DFT results

GGA-PBEsol gives rubidium platinum sulfide (Rb2Pt3S4) (space group Fmmm) (biaxially strained by -1% in the (001) plane) a maximum distance from Rb to its first-shell neighbors of 4.525 Å and a strain perpendicular to the (001) plane of 1.085 %.
HSE predicts that Cs3I2ORb (space group Immm) (biaxially strained by +1% in the (001) plane) has a maximum distance from Rb to its first-shell neighbors of 2.897 Å and a strain perpendicular to the (001) plane of -0.603 %.
r²SCAN gives RbSc5Te4Se4 (space group Cm) (+3.6% biaxial strain in the (001) plane) a maximum distance from Rb to its first-shell neighbors of 4.587 Å and a strain perpendicular to the (001) plane of -2.528 %.
r²SCAN gives Br2Cl4KMoRb (space group C2) (-2.4% axial strain in the [001] direction) a maximum distance from Rb to its first-shell neighbors of 3.853 Å and a mean lateral strain ε_lat of 0.782 %.
r²SCAN predicts that Br3ClI2Rb2W (space group Fmm2) (+0.5% axial strain in the [100] direction) has a maximum distance from Rb to its first-shell neighbors of 3.899 Å.
r²SCAN predicts that ordered K0.5Rb0.5CdIrCl6 (space group C2) (-1% axial strain in the [100] direction) has a maximum distance from Rb to its first-shell neighbors of 3.219 Å.
r²SCAN gives rubidium ruthenium sulfide (RbRuS2) (space group C2/c) (3 GPa) a maximum distance from Rb to its first-shell neighbors of 3.389 Å and a volume change of -9.751 %.
HSE predicts that ordered Cs0.5Rb1.5PBr5 (space group Pmm2) (0.5 GPa) has a maximum distance from Rb to its first-shell neighbors of 3.928 Å and a volume change of -4.565 %.